Within DFT (r2SCAN), Ag$_6$Al$_3$La$_2$ (space group P$\bar{6}$2m) is found to have a lanthanum 5d density of states at the Fermi energy per eV per lanthanum atom of 0.79, a lanthanum 4f density of states at the Fermi energy per eV per lanthanum atom of 0.074, a silver 4d density of states at the Fermi energy per eV per silver atom of 0.050 and an aluminum 3p density of states at the Fermi energy per eV per aluminum atom of 0.53.
Cu$_3$GeS$_4$ (space group Pmn2$_1$) was studied in DFT (r2SCAN), where its copper 3d density of states at the Fermi energy per eV per copper atom equals 0.63, its germanium 4s density of states at the Fermi energy per eV per germanium atom equals 0.006, its germanium 4p density of states at the Fermi energy per eV per germanium atom equals 0.056 and its sulfur 3p density of states at the Fermi energy per eV per sulfur atom equals 0.50.
CoCrN$_2$ (space group I$\bar{4}$2d) was studied in DFT (r2SCAN), where its cobalt 3d density of states at the Fermi energy per eV per cobalt atom equals 0.16, its chromium 3d density of states at the Fermi energy per eV per chromium atom equals 0.054 and its nitrogen 2p density of states at the Fermi energy per eV per nitrogen atom equals 0.045.
Within DFT (r2SCAN), MnPRh (space group Pnma) is found to have a manganese 3d density of states at the Fermi energy per eV per manganese atom of 0.42, a rhodium 4d density of states at the Fermi energy per eV per rhodium atom of 0.37 and a phosphorus 3p density of states at the Fermi energy per eV per phosphorus atom of 0.19.